Relaxed structures from a DFT study of these cases:
- an O vacancy with added NH near the interface of monoclinic HfO2(001) on amorphous SiO2
- an O vacancy near the interface of monoclinic HfO2(001) on amorphous SiO2

They can include metastable forms and reference structures, such as a clean host or a free molecule. Learned potentials proposed many of the starting structures, and made any amorphous part.

A periodic cell (HHf50NO177Si39, charge +3, net moment 1 μB), relaxed in r2SCAN:
268
Lattice="11.4649 0 0 0.1224 11.5557 0 0 0 26.6217" pbc="T T T"
O 0.535 4.06 0.025
O 10.501 1.814 0.078
O 2.894 8.622 0.067
O 7.949 8.846 0.1
O 3.451 11.303 0.08
O 1.187 6.714 0.201
O 6.13 4.143 0.276
O 2.79 2.275 0.494
O 9.663 5.277 0.529
O 0.604 9.294 0.484
O 7.458 0.244 0.608
Hf 5.686 11.39 0.642
O 5.484 6.988 0.73
Hf 3.571 6.763 0.903
Hf 10.011 9.003 0.942
Hf 0.792 2.218 1.18
Hf 7.753 4.484 1.185
Hf 9.136 0.773 1.363
Hf 4.715 3.174 1.35
Hf 0.141 5.563 1.545
Hf 2.414 10.078 1.513
Hf 6.838 7.986 1.639
O 3.609 4.888 1.745
O 1.202 0.298 1.772
O 8.307 2.681 1.786
O 5.851 9.714 1.875
O 10.652 7.345 1.997
O 5.479 1.443 2.364
O 7.76 6.153 2.432
O 10.142 10.681 2.396
O 0.921 3.757 2.52
O 3.297 8.341 2.551
O 10.827 1.733 2.727
O 8.625 8.659 2.708
O 6.302 4.018 2.793
O 1.669 6.258 2.823
O 3.853 10.949 2.781
O 3.525 2.823 3.212
O 10.336 5.097 3.22
O 8.147 0.543 3.262
O 1.243 9.71 3.25
O 5.901 7.567 3.476
Hf 7.144 2.275 3.627
Hf 0.345 11.532 3.618
Hf 2.626 4.602 3.654
Hf 9.511 6.951 3.664
Hf 4.846 9.331 3.713
Hf 3.981 1.037 3.995
Hf 10.871 3.335 4.107
Hf 6.331 5.675 4.111
Hf 1.783 7.918 4.087
Hf 8.684 10.293 4.056
O 1.948 0.734 4.437
O 6.669 10.025 4.442
O 8.865 3.007 4.492
O 4.332 5.372 4.458
O 11.24 7.535 4.57
O 5.87 1.291 5.028
O 1.313 3.605 5.092
O 8.221 5.907 5.085
O 3.653 8.22 5.143
O 10.56 10.524 5.056
O 11.161 1.449 5.344
O 6.596 3.755 5.357
O 2.069 6.054 5.408
O 8.958 8.372 5.358
O 4.384 10.693 5.361
O 3.602 2.038 5.891
O 10.502 4.384 5.932
O 1.38 8.989 5.913
O 8.295 11.307 5.91
O 5.968 6.575 6.029
Hf 6.302 10.964 6.249
Hf 1.61 1.712 6.255
Hf 8.49 4.033 6.276
Hf 3.95 6.333 6.315
Hf 10.87 8.609 6.298
Hf 9.921 0.399 6.681
Hf 5.33 2.723 6.668
Hf 0.775 5.036 6.727
Hf 7.709 7.338 6.715
Hf 3.127 9.63 6.711
O 4.36 4.5 7.129
O 6.717 9.118 7.079
O 2.212 11.452 7.131
O 9.015 2.236 7.15
O 11.352 6.848 7.243
O 6.217 1.04 7.662
O 1.654 3.345 7.715
O 8.583 5.657 7.721
O 4.012 7.938 7.743
O 10.915 10.263 7.678
O 7.029 3.61 7.949
O 0.12 1.254 7.975
O 2.447 5.898 8.025
O 9.368 8.185 8.014
O 4.791 10.506 7.978
O 8.824 0.056 8.498
O 4.251 2.38 8.544
O 2.002 9.253 8.521
O 11.138 4.676 8.596
O 6.67 7.035 8.649
Hf 7.915 1.855 8.86
Hf 3.319 4.17 8.921
Hf 5.711 8.804 8.884
Hf 1.126 11.08 8.883
Hf 10.219 6.482 8.998
Hf 4.709 0.578 9.28
Hf 0.134 2.868 9.328
Hf 7.123 5.189 9.321
Hf 2.488 7.485 9.343
Hf 9.452 9.82 9.297
O 7.45 9.528 9.691
O 5.109 4.915 9.78
O 2.735 0.11 9.865
O 9.627 2.355 9.931
O 0.533 7.04 9.952
O 6.569 0.85 10.258
O 2.016 3.084 10.313
O 8.961 5.322 10.301
O 4.378 7.748 10.334
O 11.299 10.087 10.28
O 7.297 3.32 10.498
O 0.479 1.003 10.572
O 2.835 5.55 10.619
O 5.2 10.19 10.612
O 9.683 7.871 10.742
O 4.308 1.624 11.098
O 9.013 11.004 11.066
O 11.229 3.854 11.226
O 2.075 8.861 11.151
Hf 2.342 1.305 11.534
Hf 9.172 3.687 11.521
Hf 4.77 5.886 11.53
O 6.742 6.205 11.48
Hf 7.141 10.504 11.477
Hf 0.108 8.129 11.661
Hf 10.632 0.066 11.793
Hf 6.111 2.247 11.795
Hf 3.843 9.219 11.79
Hf 1.491 4.586 11.977
O 5.061 4.003 12.414
Hf 8.358 7.105 12.433
O 7.436 8.869 12.459
O 1.521 6.815 12.57
N 3.516 11.194 12.593
O 10.782 9.752 12.682
O 2.558 2.968 12.833
O 7.099 0.603 12.887
O 9.649 1.46 12.919
O 7.688 2.997 12.988
O 9.321 5.02 13.016
O 4.057 7.586 12.973
O 0.817 0.487 13.127
O 10.51 7.113 13.217
O 4.734 10.916 13.224
O 3.298 5.276 13.33
O 4.874 1.969 13.622
Si 3.941 3.52 13.561
O 0.436 4.776 13.617
Si 2.75 6.796 13.621
H 10.42 9.692 13.58
Si 8.21 1.605 13.655
Si 10.555 5.582 13.941
O 1.659 9.805 14.217
Si 4.811 0.566 14.436
O 8.026 6.924 14.374
Si 0.814 11.215 14.526
O 10.73 10.823 14.927
O 3.848 3.641 15.132
O 2.398 7.407 15.068
O 3.469 0.458 15.244
O 8.129 1.615 15.267
O 6.013 0.267 15.423
O 10.359 5.337 15.521
Si 1.829 8.852 15.561
O 9.199 8.872 15.605
Si 8.23 7.567 15.839
O 1.186 0.228 15.967
Si 10.455 9.713 16.134
O 0.349 8.802 16.192
Si 6.847 1.395 16.283
O 5.963 2.752 16.425
O 6.797 7.954 16.428
O 2.857 9.702 16.485
Si 2.793 11.332 16.478
Si 4.591 3.633 16.56
O 4.826 5.192 16.87
O 8.902 6.681 17.029
Si 10.205 5.725 17.102
O 0.074 6.523 17.544
O 10.174 10.424 17.517
O 3.528 2.986 17.569
O 4.574 7.746 17.644
O 7.182 0.798 17.723
O 3.207 0.363 17.847
Si 6.078 8.357 17.813
O 6.306 9.946 17.899
O 2.584 6.048 18.048
Si 4.178 6.202 17.976
O 10.03 4.554 18.233
Si 3.021 1.827 18.56
Si 1.16 6.37 18.738
Si 7.003 11.117 18.77
O 1.45 1.949 18.852
Si 10.044 10.657 19.118
O 6.642 7.72 19.201
O 4.886 5.755 19.349
O 8.448 10.751 19.421
O 10.748 0.435 19.458
O 1.277 7.745 19.559
Si 10.705 4.383 19.744
O 0.663 5.165 19.693
O 3.968 1.865 19.841
O 10.732 9.426 19.907
O 5.886 11.445 19.872
Si 0.345 1.535 19.975
Si 6.124 6.474 20.103
O 10.938 2.862 20.202
O 7.353 5.47 20.331
Si 0.71 8.929 20.48
O 1.806 10.135 20.457
Si 4.805 0.832 20.764
O 9.79 4.999 20.923
O 1.16 0.99 21.28
O 5.87 1.695 21.595
Si 8.32 5.048 21.561
O 5.501 6.862 21.555
Si 2.186 11.222 21.619
O 3.785 11.554 21.586
O 5.266 4.203 21.989
O 0.535 8.454 22.022
O 7.793 3.6 22.137
Si 6.294 3.017 22.399
Si 5.044 5.698 22.588
O 8.268 6.189 22.732
O 1.713 10.563 23.043
O 3.535 5.798 23.084
Si 0.74 9.281 23.397
O 6.109 2.525 23.944
O 5.972 5.805 23.913
Si 7.364 6.579 24.031
O 10.772 9.751 23.962
O 10.15 0.66 24.299
O 1.687 4.675 24.332
O 7.1 8.146 24.272
O 11.232 2.959 24.385
Si 3.202 5.147 24.534
O 8.279 10.403 24.485
O 3.565 1.397 24.567
O 1.337 8.338 24.569
O 10.682 5.471 24.739
Si 9.813 10.736 24.782
Si 4.824 2.422 24.892
O 4.105 3.857 24.944
Si 0.316 4.335 25.031
Si 11.1 1.585 25.171
Si 7.275 9.405 25.277
O 8.117 6.003 25.363
O 1.138 1.058 25.657
O 3.447 6.197 25.685
O 5.938 10.185 25.703
Si 9.678 6.188 25.771
Si 2.775 1.072 25.946
O 10.14 7.696 26.004
Si 1.393 8.188 26.166
O 5.22 1.804 26.367
O 9.977 10.754 26.41

A periodic cell (HHf50NO177Si39, charge +4), relaxed in r2SCAN:
268
Lattice="11.4649 0 0 0.1224 11.5557 0 0 0 26.6217" pbc="T T T"
O 0.541 4.06 0.019
O 10.51 1.807 0.071
O 2.893 8.62 0.071
O 7.948 8.839 0.097
O 3.462 11.303 0.078
O 1.184 6.718 0.185
O 6.126 4.131 0.264
O 2.797 2.269 0.499
O 9.665 5.265 0.528
O 0.599 9.295 0.47
O 7.458 0.242 0.605
Hf 5.679 11.381 0.649
O 5.45 6.966 0.752
Hf 10.008 8.994 0.94
Hf 3.533 6.759 0.951
Hf 0.796 2.212 1.176
Hf 7.755 4.475 1.176
Hf 9.147 0.766 1.358
Hf 4.71 3.162 1.36
Hf 0.137 5.553 1.541
Hf 2.415 10.078 1.512
Hf 6.832 7.969 1.628
O 3.607 4.868 1.747
O 1.206 0.294 1.771
O 8.301 2.668 1.77
O 5.85 9.7 1.869
O 10.657 7.338 1.992
O 5.479 1.428 2.366
O 7.759 6.14 2.421
O 10.143 10.67 2.392
O 0.92 3.752 2.518
O 3.299 8.336 2.551
O 10.825 1.724 2.719
O 8.619 8.647 2.698
O 6.302 4.005 2.784
O 1.693 6.258 2.794
O 3.857 10.94 2.779
O 3.528 2.811 3.222
O 10.341 5.09 3.214
O 1.242 9.701 3.242
O 8.151 0.536 3.257
O 5.907 7.558 3.474
Hf 7.14 2.261 3.625
Hf 0.344 11.523 3.617
Hf 2.622 4.589 3.655
Hf 9.508 6.942 3.658
Hf 4.85 9.321 3.714
Hf 3.979 1.023 4.004
Hf 8.682 10.283 4.05
Hf 10.869 3.324 4.105
Hf 6.329 5.662 4.105
Hf 1.781 7.911 4.084
O 1.948 0.717 4.443
O 6.667 10.02 4.436
O 8.861 3.002 4.48
O 4.33 5.363 4.45
O 11.24 7.523 4.564
O 5.87 1.28 5.03
O 1.312 3.59 5.093
O 8.219 5.896 5.076
O 3.65 8.209 5.138
O 10.558 10.513 5.051
O 11.158 1.439 5.339
O 8.956 8.361 5.347
O 6.591 3.74 5.353
O 2.063 6.04 5.393
O 4.384 10.681 5.363
O 3.602 2.019 5.907
O 10.497 4.373 5.926
O 1.378 8.983 5.905
O 8.293 11.294 5.904
O 5.965 6.558 6.025
Hf 6.302 10.956 6.248
Hf 1.607 1.7 6.258
Hf 8.486 4.022 6.269
Hf 3.947 6.32 6.306
Hf 10.867 8.599 6.29
Hf 9.917 0.39 6.676
Hf 5.331 2.712 6.673
Hf 0.77 5.024 6.721
Hf 7.705 7.327 6.705
Hf 3.123 9.618 6.709
O 9.007 2.224 7.141
O 4.351 4.482 7.127
O 6.708 9.105 7.07
O 2.218 11.444 7.144
O 11.351 6.839 7.236
O 6.208 1.025 7.665
O 1.651 3.333 7.719
O 8.577 5.646 7.713
O 4.007 7.925 7.735
O 10.913 10.252 7.674
O 7.023 3.598 7.945
O 0.116 1.243 7.972
O 2.44 5.886 8.011
O 9.363 8.175 8.001
O 4.784 10.491 7.988
O 8.82 0.046 8.493
O 1.992 9.239 8.514
O 4.256 2.37 8.583
O 11.13 4.664 8.588
O 6.668 7.026 8.642
Hf 7.909 1.843 8.855
Hf 3.312 4.161 8.917
Hf 5.712 8.79 8.876
Hf 1.119 11.067 8.883
Hf 10.211 6.471 8.988
Hf 4.7 0.552 9.29
Hf 0.124 2.859 9.323
Hf 7.118 5.179 9.313
Hf 2.472 7.466 9.324
Hf 9.452 9.808 9.286
O 7.445 9.522 9.681
O 5.101 4.921 9.768
O 2.721 0.081 9.899
O 9.618 2.357 9.921
O 0.525 7.019 9.946
O 6.561 0.848 10.261
O 2.014 3.064 10.322
O 8.955 5.316 10.296
O 4.362 7.752 10.322
O 11.294 10.071 10.277
O 7.286 3.318 10.497
O 0.459 0.994 10.569
O 2.825 5.542 10.61
O 5.203 10.19 10.635
O 9.674 7.866 10.728
O 4.297 1.549 11.148
O 2.052 8.859 11.138
O 9.018 10.997 11.056
O 11.226 3.846 11.222
Hf 2.305 1.321 11.541
Hf 9.167 3.685 11.514
Hf 4.767 5.884 11.518
O 6.734 6.201 11.476
Hf 7.154 10.491 11.468
Hf 0.089 8.111 11.649
Hf 10.63 0.043 11.797
Hf 6.114 2.244 11.797
Hf 3.815 9.202 11.757
Hf 1.48 4.59 11.98
O 5.048 3.995 12.39
Hf 8.349 7.095 12.441
O 7.44 8.864 12.459
O 1.518 6.814 12.571
N 3.579 11.22 12.599
O 10.798 9.736 12.69
O 2.557 2.977 12.842
O 7.075 0.582 12.896
O 9.641 1.418 12.926
O 7.691 2.97 12.979
O 9.309 5.004 13.019
O 4.054 7.596 12.956
O 0.838 0.5 13.121
O 10.497 7.096 13.202
O 3.305 5.285 13.325
O 4.668 10.944 13.298
O 4.881 1.991 13.637
Si 3.937 3.548 13.563
O 0.428 4.773 13.615
Si 2.751 6.806 13.617
H 10.422 9.667 13.581
Si 8.205 1.58 13.66
Si 10.542 5.572 13.943
O 1.704 9.845 14.211
O 8.019 6.924 14.377
Si 4.814 0.641 14.514
Si 0.827 11.238 14.531
O 10.744 10.841 14.915
O 3.871 3.672 15.135
O 2.418 7.432 15.06
O 3.461 0.516 15.289
O 8.138 1.61 15.271
O 6.019 0.285 15.465
O 10.347 5.335 15.521
Si 1.854 8.877 15.557
O 9.222 8.877 15.564
Si 8.239 7.586 15.836
O 1.182 0.245 15.978
Si 10.464 9.725 16.119
O 0.368 8.823 16.166
Si 6.872 1.42 16.311
O 5.984 2.777 16.421
O 6.816 7.995 16.431
O 2.871 9.729 16.491
Si 2.784 11.357 16.514
Si 4.611 3.659 16.568
O 4.847 5.214 16.882
O 8.916 6.708 17.027
Si 10.209 5.738 17.102
O 0.088 6.528 17.525
O 10.166 10.418 17.504
O 3.553 2.992 17.566
O 4.59 7.77 17.641
O 7.2 0.831 17.751
Si 6.092 8.386 17.82
O 3.191 0.378 17.886
O 6.317 9.975 17.909
O 2.597 6.064 18.041
Si 4.19 6.229 17.981
O 10.026 4.574 18.236
Si 3.031 1.858 18.579
Si 1.169 6.378 18.728
Si 7.016 11.139 18.789
O 1.462 2.002 18.862
Si 10.056 10.671 19.108
O 6.65 7.746 19.208
O 10.772 0.449 19.417
O 4.89 5.786 19.36
O 8.464 10.772 19.429
O 1.28 7.754 19.546
Si 10.706 4.397 19.744
O 0.667 5.174 19.682
O 3.984 1.894 19.855
O 10.743 9.443 19.899
O 5.898 11.466 19.888
Si 0.347 1.556 19.966
Si 6.132 6.501 20.112
O 10.927 2.873 20.2
O 7.359 5.494 20.337
Si 0.717 8.938 20.47
O 1.817 10.14 20.452
Si 4.808 0.848 20.777
O 9.798 5.017 20.927
O 1.155 0.998 21.27
O 3.659 0.014 21.587
O 5.867 1.702 21.627
Si 8.327 5.06 21.562
O 5.511 6.88 21.569
Si 2.184 11.233 21.611
O 5.266 4.217 21.994
O 0.537 8.46 22.011
O 7.796 3.612 22.133
Si 6.299 3.034 22.405
Si 5.047 5.712 22.591
O 8.273 6.189 22.747
O 1.705 10.576 23.037
O 3.539 5.817 23.098
Si 0.744 9.286 23.384
O 5.967 5.807 23.925
O 6.124 2.562 23.96
Si 7.362 6.575 24.036
O 10.776 9.738 23.969
O 10.16 0.653 24.295
O 1.68 4.691 24.325
O 7.098 8.143 24.276
O 11.245 2.952 24.378
Si 3.195 5.152 24.534
O 8.28 10.401 24.481
O 3.584 1.406 24.572
O 1.351 8.343 24.555
O 10.67 5.46 24.735
Si 9.815 10.731 24.773
Si 4.838 2.438 24.898
O 4.094 3.865 24.96
Si 0.313 4.332 25.024
Si 11.11 1.578 25.163
Si 7.278 9.403 25.272
O 8.105 6 25.38
O 1.149 1.056 25.655
O 3.416 6.192 25.711
O 5.946 10.188 25.705
Si 9.672 6.176 25.77
Si 2.784 1.072 25.944
O 10.137 7.684 26.004
Si 1.398 8.196 26.149
O 5.232 1.809 26.373
O 9.966 10.75 26.409

A periodic cell (HHf50NO177Si39, charge +2), relaxed in r2SCAN:
268
Lattice="11.4649 0 0 0.1224 11.5557 0 0 0 26.6217" pbc="T T T"
O 0.541 4.067 0.033
O 10.494 1.826 0.088
O 2.888 8.626 0.077
O 7.948 8.851 0.116
O 3.447 11.305 0.083
O 1.173 6.722 0.196
O 6.129 4.146 0.282
O 2.783 2.278 0.5
O 9.669 5.278 0.548
O 0.598 9.302 0.491
O 7.453 0.251 0.612
O 5.474 6.997 0.745
Hf 5.68 11.396 0.662
Hf 3.562 6.769 0.928
Hf 10.007 9.01 0.959
Hf 0.785 2.223 1.196
Hf 7.749 4.489 1.199
Hf 9.128 0.78 1.377
Hf 4.714 3.177 1.36
Hf 2.409 10.084 1.527
Hf 0.144 5.571 1.561
Hf 6.835 7.986 1.657
O 1.196 0.303 1.776
O 8.306 2.687 1.792
O 3.609 4.889 1.75
O 5.856 9.72 1.884
O 10.65 7.351 2.003
O 5.477 1.446 2.362
O 7.758 6.156 2.442
O 10.138 10.686 2.401
O 0.92 3.763 2.529
O 3.295 8.349 2.559
O 10.822 1.738 2.734
O 8.623 8.662 2.72
O 6.3 4.021 2.802
O 1.68 6.267 2.821
O 3.856 10.957 2.775
O 3.531 2.833 3.219
O 10.342 5.107 3.234
O 8.143 0.55 3.271
O 1.244 9.719 3.26
O 5.898 7.571 3.487
Hf 7.144 2.284 3.648
Hf 0.341 11.542 3.634
Hf 2.625 4.606 3.671
Hf 9.509 6.958 3.684
Hf 4.843 9.339 3.725
Hf 3.979 1.042 4.006
Hf 10.868 3.341 4.125
Hf 6.33 5.679 4.133
Hf 1.78 7.924 4.105
Hf 8.68 10.298 4.075
O 1.944 0.75 4.429
O 8.862 3.016 4.5
O 4.33 5.377 4.465
O 6.666 10.025 4.45
O 11.238 7.544 4.574
O 5.869 1.299 5.03
O 1.312 3.614 5.096
O 8.223 5.914 5.095
O 3.652 8.23 5.149
O 10.559 10.531 5.06
O 11.158 1.454 5.347
O 6.6 3.763 5.369
O 2.068 6.059 5.412
O 8.958 8.377 5.369
O 4.379 10.704 5.35
O 3.6 2.038 5.895
O 10.501 4.38 5.946
O 1.375 8.981 5.921
O 8.293 11.307 5.918
O 5.966 6.58 6.04
Hf 1.605 1.717 6.268
Hf 8.488 4.037 6.303
Hf 3.944 6.337 6.336
Hf 10.865 8.612 6.321
Hf 6.294 10.962 6.267
Hf 9.918 0.403 6.698
Hf 5.325 2.729 6.685
Hf 0.774 5.041 6.748
Hf 7.707 7.341 6.741
Hf 3.122 9.638 6.722
O 4.363 4.509 7.134
O 6.722 9.12 7.09
O 2.184 11.446 7.104
O 9.007 2.236 7.156
O 11.337 6.846 7.241
O 6.223 1.043 7.662
O 1.656 3.344 7.712
O 8.58 5.654 7.732
O 10.905 10.263 7.682
O 4.01 7.943 7.75
O 4.793 10.515 7.941
O 0.116 1.26 7.973
O 7.028 3.612 7.972
O 2.448 5.907 8.033
O 9.362 8.186 8.029
O 8.823 0.06 8.508
O 4.259 2.389 8.534
O 2.009 9.264 8.524
O 11.151 4.683 8.611
O 6.672 7.031 8.667
Hf 7.918 1.858 8.886
Hf 3.317 4.171 8.944
Hf 5.691 8.801 8.902
Hf 1.119 11.087 8.891
Hf 10.217 6.482 9.018
Hf 4.717 0.581 9.274
Hf 9.42 9.824 9.327
Hf 0.16 2.867 9.352
Hf 7.109 5.189 9.357
Hf 2.498 7.497 9.374
O 7.429 9.536 9.712
O 2.743 0.147 9.792
O 5.103 4.896 9.816
O 9.638 2.352 9.938
O 0.523 7.083 9.941
O 6.572 0.845 10.261
O 2.027 3.106 10.308
O 8.956 5.326 10.312
O 11.279 10.105 10.285
O 4.378 7.716 10.352
O 7.308 3.3 10.525
O 5.166 10.171 10.523
O 0.5 0.996 10.565
O 2.823 5.555 10.612
O 9.671 7.879 10.75
O 4.334 1.651 11.082
O 8.982 11.008 11.088
O 11.23 3.862 11.229
O 2.066 8.911 11.151
Hf 9.185 3.681 11.548
O 6.728 6.189 11.504
Hf 7.073 10.528 11.507
Hf 2.418 1.202 11.568
Hf 4.739 5.894 11.562
Hf 0.113 8.168 11.662
Hf 10.613 0.102 11.773
Hf 6.123 2.231 11.829
Hf 3.827 9.315 11.832
Hf 1.509 4.564 11.98
O 5.052 3.956 12.448
Hf 8.354 7.113 12.413
O 7.424 8.87 12.443
O 1.5 6.83 12.521
O 10.738 9.783 12.69
N 3.502 11.175 12.655
O 2.541 2.933 12.844
O 7.215 0.666 12.869
O 9.7 1.602 12.868
O 5.055 10.977 12.935
O 7.679 3.064 13.029
O 9.33 5.056 13.012
O 4.011 7.632 13.002
O 0.836 0.417 13.059
O 10.514 7.151 13.225
O 3.279 5.296 13.273
H 10.273 9.649 13.523
Si 3.944 3.418 13.567
O 0.439 4.8 13.616
Si 2.711 6.804 13.596
Si 8.272 1.685 13.657
O 4.78 1.874 13.694
Si 10.565 5.618 13.934
O 1.574 9.701 14.238
Si 4.866 0.352 14.335
O 8.06 6.98 14.374
Si 0.871 11.185 14.476
O 10.785 10.936 14.966
O 3.879 3.723 15.112
O 2.272 7.312 15.066
O 6.152 0.301 15.287
O 8.232 1.677 15.274
O 3.918 11.238 15.284
O 10.354 5.371 15.52
O 8.99 9.122 15.544
Si 1.617 8.718 15.56
O 1.433 0.307 15.779
Si 8.23 7.682 15.808
O 11.539 8.649 16.022
Si 10.362 9.781 16.067
Si 6.899 1.4 16.216
O 5.997 2.744 16.389
Si 4.615 3.598 16.536
O 6.78 7.88 16.453
Si 2.839 11.103 16.454
O 2.494 9.523 16.663
O 4.862 5.128 16.955
O 9.063 6.922 16.99
Si 10.258 5.833 17.078
O 3.524 2.867 17.46
O 0.192 6.513 17.517
O 10.235 10.427 17.506
O 7.19 0.779 17.666
O 4.575 7.711 17.675
O 3.227 0.246 17.79
Si 6.073 8.339 17.822
O 6.283 9.932 17.864
Si 4.215 6.162 18.027
O 2.631 5.978 18.132
O 10 4.695 18.239
Si 3.014 1.719 18.461
Si 7.002 11.108 18.715
O 1.442 1.848 18.762
Si 1.205 6.363 18.767
Si 10.043 10.633 19.099
O 6.649 7.749 19.23
O 4.926 5.76 19.411
O 8.44 10.712 19.366
O 10.716 0.416 19.485
O 1.31 7.746 19.577
Si 10.691 4.415 19.724
O 0.65 5.191 19.726
O 3.947 1.816 19.754
O 5.908 11.446 19.845
Si 0.341 1.525 19.916
O 10.731 9.401 19.894
O 10.945 2.869 20.078
Si 6.153 6.507 20.145
O 7.39 5.511 20.365
O 1.792 10.155 20.443
Si 0.715 8.934 20.475
Si 4.798 0.829 20.71
O 9.801 4.953 20.961
O 1.163 1.024 21.239
O 5.835 1.729 21.541
O 3.66 0.007 21.556
Si 8.332 5.041 21.594
O 5.533 6.893 21.6
Si 2.178 11.25 21.595
O 5.256 4.23 21.993
O 0.542 8.475 22.023
O 7.773 3.596 22.143
Si 6.266 3.023 22.384
Si 5.05 5.719 22.611
O 8.287 6.169 22.778
O 1.704 10.597 23.024
O 3.54 5.829 23.103
Si 0.743 9.31 23.395
O 6.076 2.503 23.918
O 5.978 5.797 23.938
O 10.772 9.774 23.957
Si 7.368 6.573 24.064
O 10.134 0.675 24.313
O 1.68 4.698 24.333
O 7.103 8.141 24.294
O 11.24 2.963 24.394
Si 3.198 5.16 24.546
O 8.276 10.399 24.493
O 3.542 1.4 24.571
O 1.341 8.374 24.573
O 10.671 5.47 24.753
Si 9.807 10.745 24.791
Si 4.806 2.42 24.889
O 4.097 3.861 24.933
Si 0.317 4.343 25.043
Si 11.093 1.592 25.185
Si 7.273 9.407 25.296
O 8.111 6.001 25.403
O 1.128 1.053 25.665
O 3.445 6.198 25.706
O 5.937 10.188 25.715
Si 9.68 6.191 25.794
Si 2.764 1.073 25.957
O 10.134 7.703 26.009
Si 1.389 8.2 26.171
O 5.211 1.81 26.363
O 9.975 10.758 26.417
